Computed values

| crystal | symmetry | system | functional | remark | result |
|---|---|---|---|---|---|
| amorphous Si3N4 surface bearing 4.3 F nm⁻² and 4.3 NH nm⁻² | - | O atom (in CO; bonded to C) of reacted CO (inserted into a surface Si-N bond), θ = 0.86 nm⁻² | PBEsol ΔSCF on r2SCAN+rVV10 geometries | not checked against measurements; one small patch, and a learned potential made the glass; the surface is metastable, as it has a lower form; other products may be lower | core-level O 1s binding-energy shift (relative to O bonded to C in gaseous CO) -6.75 eV |
| reaction CH4* → CH3* + H* on Si-terminated IrSi(011) (axes b < a < c) precovered with 8.9 CH3 per nm² | - | simulation cell of 1.57 nm² in the surface plane | harmonic transition-state theory on optB88-vdW//rev-vdW-DF2 | the same calculation in rev-vdW-DF2 missed its lab check on clean surfaces' barriers; the layer has a lower arrangement that the search missed; counts from the reactant's rearranged layer; the top may be too high, as its layer is in a higher form than the reactant's | log10 of the backward rate constant in s⁻¹ (300 °C, per site at unit coverages) 1.5; log10 of the reaction probability per collision from the gas (300 °C, if the layer doesn't block it) -18.9 |
| step MoCl5* + B* → MoCl4* + BCl* on Mo(321) with a preadsorbed B coverage of 16.2 nm⁻² | - | simulation cell of 1.11 nm² in the surface plane | optB88-vdW//rev-vdW-DF2 | the same calculation in rev-vdW-DF2 missed its lab check on clean surfaces' barriers; the search may have missed a lower arrangement of the layer; the clean surface was searched harder than the layer | energy of the transition state less that on the clean surface, both relative to the gas 2.44 eV |
| *RhF6 → *RhF5 + *F on Rh(111) predosed with hydrogen to 9.9 atoms nm⁻² | - | simulation cell of 1.01 nm² in the surface plane | RPBE//rev-vdW-DF2 | it binds differently on the clean surface | energy of the transition state less that on the clean surface, both relative to the gas 0.18 eV |
| monoclinic ZrO2 | P21/c | interstitial C, net spin 0 μB at charge +4 and 1 μB at charge +3, in a metastable form at charge +3 | HSE06 | one charge is never the lowest (negative U); such values missed their lab check | emission width at 0 K (electron capture at charge +4) 0.46 eV |
| amorphous phase of In-Ga-Zn-O with 3:2:1 cation stoichiometry | - | O atom (bonded to 2 In, 1 Ga and 1 Zn; to 1 In, 1 Ga and 1 Zn without the defect; 3.68 Å from the defect) at an O vacancy holding one H (charge -1; as H on metal; the missing O was bonded to 1 In, 1 Ga and 1 Zn; nearest metals Zn at 1.9 Å, Ga at 1.9 Å, In at 2.2 Å, Ga at 3.2 Å and In at 3.7 Å) | r2SCAN | such values missed their lab check; a learned potential made the glass; metals trap two of the electrons, and in HSE06 such forms are almost never as stable as charge +1 | quadrupole coupling C_Q of ¹⁷O -2.84 MHz; field-gradient asymmetry η 0.81 |
| reaction AlCl3* → AlCl2* + Cl* on Al-terminated γ-TiAl(110) precovered with 8.8 CH3 per nm² | - | simulation cell of 1.37 nm² in the surface plane | harmonic transition-state theory on RPBE//rev-vdW-DF2 | the surface itself rearranges; the layer rearranges into a lower form than its reference; the layer has a lower arrangement that the search missed; counts from the reactant's rearranged layer; the search may have missed a lower arrangement of the layer; may include a further rebuilding of the surface; the layer is metastable; no saddle, and the path may rise further; may be too fast, as any rise to the separated fragments isn't counted; the reactant is unbound in this method, so this means little | log10 of the forward rate constant in s⁻¹ (200 °C) 11.0; log10 of the forward rate constant in s⁻¹ (300 °C) 11.2; log10 of the forward rate constant in s⁻¹ (400 °C) 11.4 |
| low quartz (SiO2) | - | (C_Si + Na_i) complex, lowest formation energy configuration for each q | r2SCAN | the pair may not be bound; one charge would lose its carrier to a band; not checked against measurements | transition level above valence band (+2/+1) -0.60 eV; pressure coefficient of the transition level's height above the valence band (+2/+1) -102 meV/GPa; pressure coefficient of the transition level's depth below the conduction band (+2/+1) 195 meV/GPa |
| interstitial H near the interface of SiO2 on relaxed Si0.75Ge0.25(001) | - | 8.6 Å into the Si0.75Ge0.25 from interface 1, bonded to 2 Si at charge +1, bonded to 1 Si at charge -1 | HISS | one site in one model; a metastable level in HSE06; the same calculation in HSE06 missed its lab check | transition level above valence band of Si0.75Ge0.25 (+1/0) 0.99 eV |
| MoP | P-6m2 | free-standing 1.11 nm thick (0001) film, 7 atomic layers, both faces Mo-terminated, with 5.5 Cl atoms/nm² adsorbed in an ordered layer on the top face, 300 K, current along [1-100] | RPBE on rescaled r2SCAN geometries | not checked against measurements; the adsorbed atoms are so close that they probably repel and overlap | ballistic conductance per width 9.34 G₀/nm; ballistic conductance per cross-sectional area 0.647 ×10¹⁵ S/m²; ratio to the bulk's ballistic conductance per area 1.08; ratio to the bulk's conductivity (at the same constant relaxation time) 0.500; ratio to the clean film's ballistic conductance (along the same crystal direction) 0.990 |
| Al3Sc | Pm-3m | randomly placed Si atoms on Al sites, 12.0 per 100 lattice sites, or 16% of the Al sites | PBEsol | - | density 3.17 g/cm³; volume change from the perfect crystal with as many sites (uncertain by 0.5 points or more) -2.3 % |
| amorphous InGaZnO4 surface carrying 6.9 × 10¹⁴ OH/cm² | - | band of the symmetric W-O stretch of O bonded to Ga and W (mixed with the Ga-O stretch of O bonded to Ga and W; one mode per cell) at the reacting site after the step O-H* + O-WF5* → (O)2WF4* + HF (earlier: WF6 binds at O-H and loses F as HF), lateral cell size 1.2 nm² | PBEsol | not checked against measurements; one small patch, and a learned potential made the glass; the product may have lower forms | infrared intensity (per cell, field normal to the surface) 43 km/mol |
| gaseous Cu(acac)(thf) | - | name: (acetylacetonato)(tetrahydrofuran)copper | G0W0@ωB97X-D3(BJ)//ωB97X-D3(BJ) | not checked against measurements | binding energy of occupied level 25 (counted from the highest, with levels of like energy grouped) 18.5 eV; binding energy of occupied level 26 (counted from the highest, with levels of like energy grouped) 20.4 eV; binding energy of occupied level 27 (counted from the highest, with levels of like energy grouped) 20.5 eV; binding energy of occupied level 28 (counted from the highest, with levels of like energy grouped) 21.8 eV; binding energy of occupied level 29 (counted from the highest, with levels of like energy grouped) 23.2 eV; binding energy of occupied level 30 (counted from the highest, with levels of like energy grouped) 23.8 eV |
| V_Si near the HfO2/Si(001) interface | - | 1.6 Å into the Si from interface 2, the lower (001) face of Si against HfO2, at a site bonded to 4 Si | r2SCAN | one site in one model; a nearby site is lower; a lower state of another sort isn't counted; the defect moves or rebonds away from this site; includes a wider rearrangement of the stack; not converged with the cell's size; the same calculation in HSE06 missed its lab check | effective correlation energy U (charge +1) 0.86 eV |
| cubic In2O3 | - | Se_O, charge +1, spin 1/2, about C1 symmetry, nucleus: O with 4 In at 2.13 to 2.27 Å, 3.19 Å from the atom with the most spin | DD-PBE0 on HSE06 geometries | this charge is never the stable one | isotropic ¹⁷O hyperfine coupling a -23.4 MHz; axial ¹⁷O hyperfine coupling b (A∥ = a + 2b) -8.90 MHz; quadrupole coupling eQVzz/h of ¹⁷O -2.14 MHz; net spin on the atom (in its Voronoi cell) 0.055 electrons |
| amorphous phase of In-Ga-Zn-O with 2:3:1 cation stoichiometry | - | In atom (bonded to 5 O; to 6 O without the defect; 2.33 Å from the defect) at an O vacancy (charge 0; the missing O was bonded to 1 In and 2 Ga; nearest metals Ga at 1.6 Å, Ga at 1.6 Å, In at 2.3 Å, Ga at 3.5 Å and Ga at 3.8 Å) | r2SCAN | such values missed their lab check, which had only other elements; a learned potential made the glass; the sign means little, as η is near 1 | quadrupole coupling C_Q of ¹¹⁵In 147 MHz; field-gradient asymmetry η 0.93 |
| Ti2AlC | P63/mmc, hexagonal | gallium diffusing by the vacancy mechanism, on the Al sublattice, in a pair with one Al vacancy | r2SCAN | not checked against measurements; activation energies built on it missed their lab check | migration barrier (within the (001) plane) 0.89 eV; top of the highest hop in which the guest moves (above the lowest guest-vacancy pair) 0.68 eV |
| monoclinic HfO2 | - | (Ca_Hf + Ta_Hf) complex, charge -1, atom: O with 1 Ta at 1.96 Å, 1 Hf at 2.01 Å and 1 Ca at 2.21 Å, 2.0 Å from the defect | HSE06 ΔSCF on r2SCAN geometries | such values missed their lab check | core-level O 1s binding-energy shift (relative to the same site in the perfect crystal) -0.28 eV; core-level O 1s binding-energy shift (relative to the mean over O's sites in the perfect crystal) -0.54 eV |
| H3O⁺-assisted cleavage of the W–O bond by HF in water for the WO2(OH)-OWO2OH cluster model of WO3 | - | 3 extra explicit H2O, [preassociated etchant] = 1 M, via initial coordination of the entering group to the metal | LC-ωPBE-D3(BJ)/SMD//B3LYP-D4 | this method missed its lab check; no saddle was found, so a constrained structure stands in for it; includes the metal's uptake of water; the metal may hold too few waters; forms with a further bridge, which can be much lower, were left out | Gibbs energy of the second transition state relative to the separated reactants (W-O breaks, 25 °C) -13.2 kJ/mol |
| amorphous phase of In-Ga-Zn-O with 1:2:1 cation stoichiometry | - | O atom (bonded to 2 Ga and 1 Zn; 2.65 Å from the defect) at an O vacancy (charge 0; the missing O was bonded to 2 Ga and 2 Zn; nearest metals Ga at 1.3 Å, Zn at 1.8 Å, Zn at 2.0 Å, Ga at 2.4 Å and Ga at 3.2 Å) | HSE06 on r2SCAN geometries | such values missed their lab check; a learned potential made the glass; includes a lasting rearrangement of the glass | quadrupole coupling C_Q of ¹⁷O 5.89 MHz |
| NiAl | Pm-3m, cubic | Ti–O complex, with Ti substituting for Al and O sitting off-center in the Ni vacancy,, CsCl-type, supercell with 108 lattice sites, 4.50 Å apart after relaxation, sites 4.75 Å apart in the perfect lattice, no host neighbours in common, O next to 4 Al and 1 Ni atoms | RPBE on rescaled r2SCAN geometries | not checked against measurements; may include binding to the vacancy beside O | binding energy (positive if they attract) 0.050 eV |
| Cl diffusion along the Σ7 (321)[-111] symmetric tilt grain boundary in fcc Cu | - | - | r2SCAN | this method missed its lab check | migration barrier of the pair of substitutional Cl and a vacancy on Cu sites (along [-111]) 0.98 eV; migration barrier of the pair of substitutional Cl and a vacancy on Cu sites (along [1-45]) 0.98 eV |
| a single Pt adatom on Zn(0001) | - | - | PBEsol | the same calculation in r2SCAN+rVV10 missed its lab check on barriers; the adatom is metastable, as it's lower once it enters or rearranges the surface | hopping diffusion barrier in the easiest direction 0.027 eV; barrier for exchange with a surface atom 0.497 eV |
| reaction CoCp2(g) + 20 N2O(g) → Co(s) + 10 CO2(g) + 5 H2(g) + 20 N2(g) | - | - | r2SCAN+rVV10//rev-vdW-DF2 | this method missed its lab check, putting depositions too far uphill | electronic reaction energy -48.50 eV; reaction free energy with each gas at 1 bar (200 °C) -59.51 eV; reaction free energy with each gas at 1 bar (300 °C) -61.46 eV; reaction free energy with each gas at 1 bar (400 °C) -63.46 eV |